DFT results

crystal	space group	case	method	remark	result	lab value
TiGeO4	I-4m2	biaxial ε∥ = -1.2%, (110) plane	GGA-PBEsol	-	strain energy 2.535 meV per atom; ⟨σ∥⟩ (tension positive) -3.084 GPa	-
Mg4PtAu3Ga2	C2	-	GGA-PBEsol	-	computed band gap 0.00 eV	-
Sb3GaPAs3	R3m	in the In3GaPAs3 lattice	GGA-PBEsol	-	mean NN distance 2.670 Å; ⟨dNN⟩ (Sb site, 4-fold coordination) 2.741 Å	-
Nb2TaMo	Cmm2	-	MACE-MPA-0 (machine-learned potential)	-	frequency of the lowest Γ-point optical mode (negative values denote imaginary frequencies) 75.31 1/cm	-
KAgCu2Br4	I222	-	GW (G₀W₀@r²SCAN)	-	computed Eg^dir 3.793 eV	-
germanium dioxide	Pnma	-	GGA-PBEsol	-	ΔHf -1.70 eV atom⁻¹	GeO2 (quartz type, P3121): formation enthalpy = -131.7 kcal/mol
La2PtSe	P4/mmm	-	GGA-PBEsol	without LO-TO splitting	top zone-centre optical mode 174 1/cm	-
In2Ga2PAs3	P3m1	-	SOGGA	-	volume 24.4 Å3/atom	-
MgCd3S2Se2	R3m	-	DFT-LDA	-	volume 25.5 Å3/atom	-
Sr2CuPdAl6	Amm2	-	PET-MAD-S 1.6 (machine-learned potential)	-	Hill shear modulus 34.28 GPa; isotropic Young's modulus in the Voigt–Reuss–Hill (VRH) scheme 87.58 GPa; highest Γ-point phonon frequency of the simulation cell 293.9 1/cm; mixing enthalpy with respect to I4mm SrPdAl3 and I4mm SrCuAl3 0.974 meV per atom; Poisson's ratio (Hill) 0.277; polycrystalline P-wave velocity 5.221 km/s	-
Y4Sb2S3	P-3m1	in the Bi4Sb2S3 lattice	r²SCAN+rVV10	doubtful: the gap is so narrow that the bands may be crossed or inverted	computed band gap 0.11 eV	-
ScPtPdIn	F-43m	-	optB88-vdW	-	DOS within ~0.2 eV of EF 0.492 states/eV per atom; avg. Fermi velocity vF 6.565 10⁵ m/s	-
PdSn	P63/mmc	-	HSE	without LO-TO splitting	top zone-centre optical mode 183 1/cm	-
MoRh6Sn	P4/mmm	-	DFT-LDA	-	ΔHf -0.30 eV atom⁻¹	-
NbV3Ni4	I4mm	-	HSE	-	computed band gap 0.00 eV	-
Ca3Al2O6	I4/mmm	at 6 GPa	PBEsol0	-	computed band gap 5.06 eV	-